* rhombohedral Ca$_2$N (R-3m, #166): PBE+D3 single-crystal elastic constant C33 61.5 GPa, single-crystal elastic constant C44 4.3 GPa, single-crystal elastic constant C66 38.3 GPa
* zircon-type CeVO$_4$: revPBE single-crystal elastic constant C33 251 GPa, single-crystal elastic constant C44 37.0 GPa, single-crystal elastic constant C66 11.9 GPa